{"compound": "Al", "space_group": "Fm3̄m", "system": "Br–vacancy complex, bromine with 12 Al in its first coordination shell", "method": "r2SCAN meta-GGA", "remark": "rough, from a coarse k-mesh", "trace of the relaxation volume tensor [Å3]": 9.6}